First-principles data

r2SCAN+rVV10 predicts that the reaction EtSH → C2H5S* + H* (EtSH = ethanethiol) on bare Ru(0001) slab (A = 1.01 nm² per cell) has a net Bader charge of the reacting Ru atom at the TS of -0.03 e, a net Bader charge of the reacting S atom at the TS of -0.15 e and a net Bader charge of the reacting H atom at the TS of -0.03 e.